{"formula": "the reaction Rh(acac)(cod)* → Rh(CH3C(O)CHC(CH2)O)(cod)* + H* on Rh(211) precovered with 4.5 Si per nm²", "case": "1.78 nm² cell, acac: acetylacetonate, cod: 1,5-cyclooctadiene", "xc": "harmonic transition-state theory on rev-vdW-DF2", "remark": "this method missed its lab check on clean surfaces' barriers; may be too fast, as any rise to the separated fragments isn't counted", "log₁₀ of the forward rate constant kf (s⁻¹) at 200 °C": 7.6, "log₁₀ of the forward rate constant kf (s⁻¹) at 300 °C": 8.5, "log₁₀ of the forward rate constant kf (s⁻¹) at 400 °C": 9.2, "log10 of the probability of reaction per surface impingement from the gas at 300 °C": 0.0}
{"formula": "reaction Ru(Me-amd)2(CO)2* → Ru(CH3NC(CH3)NCH2)(Me-amd)(CO)2* + H* on Ru(0001) precovered with 10.1 H per nm²", "case": "1.59 nm² cell, Me-amd: N,N'-dimethylacetamidinate", "xc": "harmonic transition-state theory on r2SCAN+rVV10//rev-vdW-DF2", "remark": "the same calculation in rev-vdW-DF2 missed its lab check on clean surfaces' barriers; a stray imaginary mode, so a lower structure may lie near; the search may have missed a lower arrangement of the layer; may be too fast, as any rise to the separated fragments isn't counted", "log₁₀ of the forward rate constant kf (s⁻¹) at 200 °C": 7.9, "log₁₀ of the forward rate constant kf (s⁻¹) at 300 °C": 8.9, "log₁₀ of the forward rate constant kf (s⁻¹) at 400 °C": 9.6}
{"formula": "elementary step BH2OC(CH3)(CHC(CH3)(O))(ads) → acac(ads) + BH2(ads) on the Co(0001) surface", "case": "acac: acetylacetonate", "xc": "harmonic transition-state theory on optB88-vdW//rev-vdW-DF2", "remark": "the same calculation in rev-vdW-DF2 missed its lab check on barriers; a lower, chelated state may have been missed", "log₁₀ of the forward rate constant kf (s⁻¹) at 200 °C": 4.9, "log₁₀ of the forward rate constant kf (s⁻¹) at 300 °C": 6.4, "log₁₀ of the forward rate constant kf (s⁻¹) at 400 °C": 7.4}
{"formula": "the reaction Hf(NH)F3* + H* → Hf(NH)F2* + HF* on Hf/N-terminated HfN(100)", "xc": "harmonic transition-state theory on r2SCAN+rVV10//rev-vdW-DF2", "remark": "the same calculation in rev-vdW-DF2 missed its lab check on barriers; freeing the products takes more than this barrier; a much lower path may exist; no saddle, and the path may rise further; a reactant or product has no intact minimum", "log10 k_fwd (s⁻¹ per site, unit coverages) at 200 °C": -23.8, "log10 k_fwd (s⁻¹ per site, unit coverages) at 300 °C": -17.3, "log10 k_fwd (s⁻¹ per site, unit coverages) at 400 °C": -12.7}
{"formula": "MoSi2(10-11) surface reaction PH3* → PH2* + H* (hexagonal crystal structure, Si-terminated slab)", "xc": "harmonic transition-state theory on rev-vdW-DF2", "remark": "this method missed its lab check on barriers", "log₁₀ of the forward rate constant kf (s⁻¹) at 200 °C": 9.0, "log₁₀ of the forward rate constant kf (s⁻¹) at 300 °C": 9.7, "log₁₀ of the forward rate constant kf (s⁻¹) at 400 °C": 10.2, "log10 of the probability of reaction per surface impingement from the gas at 300 °C": 0.0}
{"formula": "surface step CHCHCCHCH* + O* → CHCHCCHC* + OH* on the (100) face of iridium", "xc": "harmonic transition-state theory on rev-vdW-DF2", "remark": "this method missed its lab check on barriers; a lower minimum lies just before the saddle", "log10 k_fwd (s⁻¹ per site, unit coverages) at 200 °C": 7.2, "log10 k_fwd (s⁻¹ per site, unit coverages) at 300 °C": 8.2, "log10 k_fwd (s⁻¹ per site, unit coverages) at 400 °C": 8.9}
{"formula": "elementary step SiH3CH3* → CH3* + SiH3* on CoSi(100) (Co/Si termination) precovered with 3.4 CO per nm²", "case": "simulation cell of 1.17 nm² in the surface plane", "xc": "harmonic transition-state theory on optB88-vdW//rev-vdW-DF2", "remark": "the same calculation in rev-vdW-DF2 missed its lab check on clean surfaces' barriers", "log₁₀ of the forward rate constant kf (s⁻¹) at 200 °C": 1.6, "log₁₀ of the forward rate constant kf (s⁻¹) at 300 °C": 3.6, "log₁₀ of the forward rate constant kf (s⁻¹) at 400 °C": 5.0, "300 °C reverse rate constant per site at unit coverages, log10(k/s⁻¹)": 3.2, "log10(reaction probability per collision from the gas) at 300 °C, site blocking by the layer ignored": -1.8}
{"formula": "dissociation of adsorbed AlH(CH3)2 into adsorbed AlH(CH3) and CH3 on Al-terminated RuAl(100) with 13.0 preadsorbed F atoms per nm²", "case": "simulation cell of 1.07 nm² in the surface plane", "xc": "harmonic transition-state theory on RPBE//rev-vdW-DF2", "remark": "the surface itself rearranges; the barrier may be too high, as the path starts above the reactants' lowest state; the saddle has no imaginary mode on a rigid slab; the layer rearranges into a higher form than its reference, and a lower one may exist; the saddle is mainly another motion than the bond's breaking", "log₁₀ of the forward rate constant kf (s⁻¹) at 200 °C": -6.9, "log₁₀ of the forward rate constant kf (s⁻¹) at 300 °C": -3.9, "log₁₀ of the forward rate constant kf (s⁻¹) at 400 °C": -1.7}
{"formula": "reaction ScCp2Cl* + H* → ScCpCl* + CpH* on Al/Sc-terminated Al3Sc(111) precovered with 10.3 H per nm²", "case": "simulation cell of 2.03 nm² in the surface plane", "xc": "harmonic transition-state theory on rev-vdW-DF2", "remark": "this method missed its lab check on clean surfaces' barriers; only an estimate, as no saddle converged; may be too fast, as any rise to the separated fragments isn't counted", "log10 k_fwd (s⁻¹ per site, unit coverages) at 200 °C": -2.9, "log10 k_fwd (s⁻¹ per site, unit coverages) at 300 °C": -0.2, "log10 k_fwd (s⁻¹ per site, unit coverages) at 400 °C": 1.7}
{"formula": "SiH2I2* dissociation to SiH2I* + I* over Si-precovered, Si-terminated Mo3Si(110) (8.9 adatoms/nm²)", "case": "simulation cell of 1.35 nm² in the surface plane", "xc": "harmonic transition-state theory on rev-vdW-DF2", "remark": "this method missed its lab check on clean surfaces' barriers; DFT didn't follow the whole path", "log₁₀ of the forward rate constant kf (s⁻¹) at 200 °C": 9.3, "log₁₀ of the forward rate constant kf (s⁻¹) at 300 °C": 9.7, "log₁₀ of the forward rate constant kf (s⁻¹) at 400 °C": 10.0, "300 °C reverse rate constant per site at unit coverages, log10(k/s⁻¹)": 0.5, "log10 of the probability of reaction per surface impingement from the gas at 300 °C": -1.7}
{"formula": "reaction SiI* → I* + Si* on Si/Ti-terminated Ti5Si3(0001)", "xc": "harmonic transition-state theory on RPBE//rev-vdW-DF2", "remark": "the program warned about an electronic state; the saddle is mainly another motion than the bond's breaking", "log₁₀ of the forward rate constant kf (s⁻¹) at 200 °C": 5.8, "log₁₀ of the forward rate constant kf (s⁻¹) at 300 °C": 6.9, "log₁₀ of the forward rate constant kf (s⁻¹) at 400 °C": 7.7, "300 °C reverse rate constant per site at unit coverages, log10(k/s⁻¹)": -3.0}
{"formula": "reaction SiCH3* → CH3* + Si* on Si/Ti-terminated C54-TiSi2(131) (axes a < b < c)", "xc": "harmonic transition-state theory on rev-vdW-DF2", "remark": "this method missed its lab check on barriers", "log₁₀ of the forward rate constant kf (s⁻¹) at 200 °C": 7.2, "log₁₀ of the forward rate constant kf (s⁻¹) at 300 °C": 8.1, "log₁₀ of the forward rate constant kf (s⁻¹) at 400 °C": 8.9, "300 °C reverse rate constant per site at unit coverages, log10(k/s⁻¹)": 9.5}